| Formula | Symmetry | System | Functional | Remark | Result |
|---|---|---|---|---|---|
| SiH3(NiPr2) on Si(111) whose top Si atoms each carry one Cl | - | non-dissociative adsorption, θ = 0.87 nm⁻² | HSE06-D3//r2SCAN+rVV10 | not checked against measurements; the gap nearly closes, so it's sensitive to the cell and method | adsorption energy E_ads (negative = exothermic) -0.46 eV |
| Ir | Fm-3m | randomly placed Br atoms on Ir sites, 2.9 per 100 lattice sites, atoms at rest, averaged over directions | PBEsol + Kubo-Greenwood | - | residual resistivity ρ_0 14.9 μΩ cm; concentration-normalised residual resistivity of the defects 5.2 μΩ cm per % of sites |
| bare bixbyite In2O3(111) | - | Cl atom (bonded to 2 In of the surface) of reacted HCl (split into Cl (on In) and H (on O)), coverage 0.56 per nm² | HSE06 ΔSCF on r2SCAN+rVV10 geometries | its lab check passed, but had no case like this; other products may be lower | binding energy E_b of the chlorine 2p3/2 level with respect to the vacuum level of the surface without adsorbates (calibrated to one measured line) 203.52 eV |
| cubic AuAl2 | Fm-3m, #225 | Zr-on-Au substitution | r2SCAN meta-GGA | not checked against measurements | Zr impurity formation energy, referenced to bulk Zr and bulk Au 3.57 eV |
| alpha-Al2O3 | R-3c, #167 | Li-on-Al substitution, charge state -1, total spin 1/2, approximate point group C1 | DD-PBE0 on HSE06 geometries | - | net unpaired spin on all aluminum atoms combined -0.02 electrons; net unpaired spin on all lithium atoms combined 0.00 electrons; net unpaired spin on all oxygen atoms combined 1.02 electrons |
| (010)-oriented β-Ga2O3 with a hydroxylated surface (terminal OH: 5.8 × 10¹⁴ cm⁻², bridging OH: 5.8 × 10¹⁴ cm⁻²) | - | surface O atom (bonded to H and Ga, and to Zr of the adsorbate; 0.3 Å below the adsorbate-free surface's top heavy atom) beside the adsorbed product of the step O-H* + Zr(NMe2)4 → O-Zr(NMe2)3* + HNMe2, surface concentration Γ = 0.73 nm⁻² | r2SCAN ΔSCF on r2SCAN+rVV10 geometries | its lab check passed, but had no case like this; the product may have lower forms | binding energy E_b of the oxygen 1s level with respect to the vacuum level of the surface without adsorbates (calibrated to one measured line) 537.07 eV; ΔE_B(O 1s) relative to the substrate line 1.33 eV; O 1s initial-state shift vs. the substrate line 0.51 eV; final-state (screening) contribution to the O 1s binding energy shift from the substrate line 0.82 eV |
| amorphous Al2O3 on an amorphous InGa3Zn2O8 substrate | - | O atom (bonded to 4 Al at 1.87 to 2.25 Å; 2.5 Å into the amorphous Al2O3 from the interface) in a stack | HSE06 ΔSCF | atoms' shifts narrowly missed their lab check; one small model of the interface | O 1s core-electron binding energy shift (ΔCEBE), with the a-Al2O3 interior average set to zero 0.99 eV |
| hexagonal NbN | P-6m2, #187 | zinc impurity atoms dissolved, rich limits from the elemental reference phases or the onset of spontaneous vacancy formation, neglecting secondary compound phases | RPBE on r2SCAN geometries | not checked against measurements | equilibrium activation energy for diffusion by the interstitial mechanism, relative to its most stable site (Nb-rich limit) 7.16 eV; equilibrium activation energy for diffusion by the interstitial mechanism, relative to its most stable site (N-rich limit) 9.07 eV |
| amorphous phase of In-Ga-Zn-O with 3:1:1 cation stoichiometry | - | Zn atom (bonded to 3 O; to 4 O without the defect; 1.61 Å from the defect) at an O vacancy (charge 0; the missing O was bonded to 2 In and 2 Zn; nearest metals Zn at 1.6 Å, Zn at 1.8 Å, In at 1.8 Å, In at 2.5 Å and Zn at 3.7 Å) | r2SCAN meta-GGA | not checked against measurements; a learned potential made the glass; with the core hole its sign may differ | initial-state chemical shift of the Zn 1s binding energy from its mean in the defect-free film 0.69 eV; Zn 1s binding energy shift in the initial-state approximation, relative to the same atom without the defect 0.80 eV |
| Mo(110)-(2×1)-O (0.5 ML O in threefold hollows) | - | etch step *Mo + *OH + HBr(g) → *Mo-Br + H2O(g) (HBr turning OH into H2O; once the site has reacted with 1 HBr), periodic surface cell, 1.12 nm² in area | rev-vdW-DF2//r2SCAN+rVV10 | not checked against measurements; other bonds change too | best-site net reaction energy including product desorption, relative to the separated reactants -0.80 eV |
| rutile SnO2 | P42/mnm, #136 | complex formed by a Ga-on-Sn substitution and a Sb-on-Sn substitution, charge +1, spin 1/2, about Cs symmetry, nucleus: Sb with 6 O at 1.97 to 2.01 Å, part of the defect, 4.88 Å from the atom with the most spin | PBEsol on HSE06 geometries | - | C_Q(¹²¹Sb) 62.5 MHz; atomic spin population (Voronoi partitioning) 0.000 electrons |
| amorphous In-Zn mixed oxide with a molar In-to-Zn ratio of 2:1 | - | O atom (neighbours In at 2.12 Å (which has 5 O), In at 2.15 Å (6 O), In at 2.39 Å (6 O), In at 2.40 Å (6 O)), quenched sample no. 2, free of defects, convolved with a 1 eV broadening function, energies calibrated on the observed peak of ZnO | r2SCAN with half a core hole | such values missed their lab check; a learned potential made the glass | oxygen K-edge photoabsorption onset (defined by σ reaching 0.25 Mb) 531.22 eV; spectral centroid E_c of the oxygen K-edge absorption in the range 528 to 548 eV 537.74 eV; oxygen K-edge absorption peak energy (1st of 2 peaks) 533.2 eV; O K-edge XAS peak position (peak 2 of 2) 539.4 eV |
| zinc-blende CdS | F-43m, #216 | Sc-on-Cd substitution | r2SCAN with HSE06 band edges | a further charge may be stable; this method missed its lab check | highest stable charge q 1 e; lowest stable charge state 0.00 e |
| 2H-AlN | - | complex formed by a S-on-N substitution and a Ti-on-Al substitution, charge 0, spin 1, about C3v symmetry, nucleus: S with 3 Al at 2.20 Å and 1 Ti at 2.35 Å, part of the defect, 2.35 Å from the atom with the most spin | DD-PBE0 on HSE06 geometries | the isotropic part lacks core polarization | ³³S Fermi contact hyperfine coupling -9.68 MHz; b(³³S) [A∥ = a + 2b] -0.30 MHz |
| gaseous PdCl2(tmeda) | - | name: dichloro(tetramethylethylenediamine)palladium | ωB97M-V//ωB97X-D3(BJ) | not checked against measurements | adiabatic ionization energy 8.16 eV; EA_vert 0.37 eV; EA_adiab 1.44 eV; anion vertical detachment energy 2.37 eV |
| Ru(0001), with a quarter layer of O in hcp hollows (2×2) | - | I atom (bonded to Si) of intact adsorbed SiI4, coverage 0.99 per nm² | RPBE ΔSCF on r2SCAN+rVV10 geometries | its lab check passed, but had no case like this; at best metastable, as a reacted form is lower; a charge-transfer final state, so the main line may lie higher | I 3d5/2 binding energy (referenced to the Fermi level, calibrated to one measured line) 619.28 eV |